Calculated properties

A neutral V vacancy in V3S4 [P63/m] (V-rich) was studied in r²SCAN, where its unrelaxed defect formation energy equals 3.36 eV and its change in total magnetic moment equals 1.7 μ_B.
V_Si⁰ in calcium cobalt silicide (CaCoSi) [P4/nmm, #129] (Si-rich) was studied in r2SCAN+rVV10, where its unrelaxed defect formation energy equals 3.78 eV and its change in total magnetic moment equals 0.0 μ_B.
V_P⁰ in Mg2PN3 [Cmc2_1, #36] (P-rich) was studied in r²SCAN, where its unrelaxed defect formation energy equals 13.13 eV and its change in total magnetic moment equals 1 μ_B.
V_O⁰ in lanthanum heptatantalate [P-6c2, #188] (site 4h at 1/3 2/3 0.17, O-rich) was studied in r²SCAN, where its unrelaxed defect formation energy equals 5.68 eV and its change in total magnetic moment equals 0.0 μ_B.